Computed values

[r2SCAN] CoMn2Se4 in C2/m: cobalt 3d occupation number per atom = 7.7, occupied Co 3d band center relative to the Fermi level = -1.85 eV, manganese 3d occupation number per atom = 5.3, occupied Mn 3d band center relative to the Fermi level = -3.63 eV, selenium 4p occupation number per atom = 4.7, occupied Se 4p band center relative to the Fermi level = -3.67 eV
[r2SCAN] ordered ScRhGa0.5Al1.5 in Cm, #8: gallium 4p occupation number per atom = 2.4, occupied Ga 4p band center relative to the Fermi level = -3.08 eV, aluminum 3p occupation number per atom = 2.2, occupied Al 3p band center relative to the Fermi level = -3.10 eV
[r2SCAN] BaPt2Sn2 in C2/m, #12: tin 5p occupation number per atom = 2.9, occupied Sn 5p band center relative to the Fermi level = -3.09 eV
[r2SCAN] Pb(HF2)2 in Fddd, #70: lead 6s occupation number per atom = 1.9, VBM-referenced center of mass of the occupied Pb 6s partial DOS = -4.03 eV, lead 6p occupation number per atom = 0.6, VBM-referenced center of mass of the occupied Pb 6p partial DOS = -3.50 eV, hydrogen 1s occupation number per atom = 0.3, VBM-referenced center of mass of the occupied H 1s partial DOS = -6.61 eV
[r2SCAN] LaAl4Am3O12 in C2, #5: americium 6d occupation number per atom = 1.1, VBM-referenced center of mass of the occupied Am 6d partial DOS = -4.62 eV, americium 5f occupation number per atom = 6.2, VBM-referenced center of mass of the occupied Am 5f partial DOS = -0.96 eV, oxygen 2p occupation number per atom = 5.0, VBM-referenced center of mass of the occupied O 2p partial DOS = -4.11 eV
[r2SCAN+rVV10] ZnCN3H6I3 in P1, #1: hydrogen 1s occupation number per atom = 0.5, VBM-referenced center of mass of the occupied H 1s partial DOS = -8.53 eV, iodine 5p occupation number per atom = 5.6, VBM-referenced center of mass of the occupied I 5p partial DOS = -1.47 eV
[r2SCAN] LaTi2Ni2 in I4/mmm: nickel 3d occupation number per atom = 8.8, occupied Ni 3d band center relative to the Fermi level = -2.64 eV
[r2SCAN] CoRuRh2Ir4 in P2/m: iridium 5d occupation number per atom = 7.8, occupied Ir 5d band center relative to the Fermi level = -3.81 eV
[r2SCAN] Hf6CuTe2 in P-62m, #189: tellurium 5p occupation number per atom = 4.1, occupied Te 5p band center relative to the Fermi level = -5.53 eV
[r2SCAN] La5B4N9 in Pbcm, #57: lanthanum 5d occupation number per atom = 1.3, VBM-referenced center of mass of the occupied La 5d partial DOS = -2.67 eV, lanthanum 4f occupation number per atom = 0.2, VBM-referenced center of mass of the occupied La 4f partial DOS = -1.77 eV, boron 2p occupation number per atom = 1.2, VBM-referenced center of mass of the occupied B 2p partial DOS = -4.47 eV
[r2SCAN] Sr2Ni2Sn2N in C2/m: nitrogen 2p occupation number per atom = 4.4, occupied N 2p band center relative to the Fermi level = -4.45 eV
[r2SCAN+rVV10] Sr6TeSe2S3 in C2/m, #12: sulfur 3p occupation number per atom = 5.5, VBM-referenced center of mass of the occupied S 3p partial DOS = -1.77 eV
[r2SCAN+U] FeIn2TiO6 in P1, #1: titanium 3d occupation number per atom = 1.9, VBM-referenced center of mass of the occupied Ti 3d partial DOS = -4.70 eV, oxygen 2p occupation number per atom = 5.0, VBM-referenced center of mass of the occupied O 2p partial DOS = -3.92 eV
[r2SCAN] Ta3W in Pm-3n, #223: tantalum 5d occupation number per atom = 4.0, occupied Ta 5d band center relative to the Fermi level = -1.98 eV, tungsten 5d occupation number per atom = 5.0, occupied W 5d band center relative to the Fermi level = -1.93 eV
[r2SCAN+rVV10] C6H4O2NBr in P-1, #2: carbon 2p occupation number per atom = 2.8, VBM-referenced center of mass of the occupied C 2p partial DOS = -4.55 eV, hydrogen 1s occupation number per atom = 0.7, VBM-referenced center of mass of the occupied H 1s partial DOS = -5.58 eV, oxygen 2p occupation number per atom = 4.4, VBM-referenced center of mass of the occupied O 2p partial DOS = -3.26 eV
[r2SCAN] BaNiZr2N4 in Cmcm, #63: barium 5p occupation number per atom = 5.9, occupied Ba 5p band center relative to the Fermi level = -12.59 eV, nickel 3d occupation number per atom = 8.4, occupied Ni 3d band center relative to the Fermi level = -2.89 eV, zirconium 4d occupation number per atom = 2.1, occupied Zr 4d band center relative to the Fermi level = -3.72 eV
[r2SCAN] Sc6ZrS8 in Fm-3m, #225: scandium 3d occupation number per atom = 1.9, zirconium 4d occupation number per atom = 3.0, sulfur 3p occupation number per atom = 4.7, occupied S 3p band center relative to the Fermi level = -5.19 eV
[r2SCAN+rVV10] HgC12N6H8Br2 in P-1, #2: mercury 5d occupation number per atom = 9.9, VBM-referenced center of mass of the occupied Hg 5d partial DOS = -5.51 eV, carbon 2p occupation number per atom = 2.7, VBM-referenced center of mass of the occupied C 2p partial DOS = -5.44 eV, nitrogen 2p occupation number per atom = 3.3, VBM-referenced center of mass of the occupied N 2p partial DOS = -4.66 eV
[r2SCAN] SrNi2Ge2 in I4/mmm, #139: nickel 3d occupation number per atom = 8.9, occupied Ni 3d band center relative to the Fermi level = -2.06 eV, germanium 4s occupation number per atom = 1.6, occupied Ge 4s band center relative to the Fermi level = -8.92 eV, germanium 4p occupation number per atom = 3.3, occupied Ge 4p band center relative to the Fermi level = -3.09 eV
[r2SCAN] ScPd8Al2 in Immm, #71: scandium 3d occupation number per atom = 1.7, occupied Sc 3d band center relative to the Fermi level = -2.76 eV, palladium 4d occupation number per atom = 9.4, occupied Pd 4d band center relative to the Fermi level = -2.94 eV, aluminum 3p occupation number per atom = 2.0, occupied Al 3p band center relative to the Fermi level = -3.65 eV
[r2SCAN] dipotassium hexafluorotitanate in P-3m1, #164: potassium 3p occupation number per atom = 6.0, VBM-referenced center of mass of the occupied K 3p partial DOS = -9.03 eV, titanium 3d occupation number per atom = 1.8, VBM-referenced center of mass of the occupied Ti 3d partial DOS = -2.41 eV, fluorine 2p occupation number per atom = 5.6, VBM-referenced center of mass of the occupied F 2p partial DOS = -1.20 eV
[r2SCAN+U] CdPaPuO6 in P4_2nm, #102: cadmium 4d occupation number per atom = 9.9, VBM-referenced center of mass of the occupied Cd 4d partial DOS = -6.40 eV, protactinium 6d occupation number per atom = 1.6, VBM-referenced center of mass of the occupied Pa 6d partial DOS = -3.17 eV, protactinium 5f occupation number per atom = 1.5, VBM-referenced center of mass of the occupied Pa 5f partial DOS = -1.87 eV
[r2SCAN+rVV10] RbAg2PS4 in I-42m: rubidium 4p occupation number per atom = 6.0, VBM-referenced center of mass of the occupied Rb 4p partial DOS = -10.69 eV, silver 4d occupation number per atom = 9.9, VBM-referenced center of mass of the occupied Ag 4d partial DOS = -3.61 eV, phosphorus 3p occupation number per atom = 2.8, sulfur 3p occupation number per atom = 4.8
[r2SCAN] Sr2Pt3Zn in P6_3/mmc, #194: platinum 5d occupation number per atom = 9.3, occupied Pt 5d band center relative to the Fermi level = -3.07 eV, zinc 3d occupation number per atom = 10, occupied Zn 3d band center relative to the Fermi level = -7.48 eV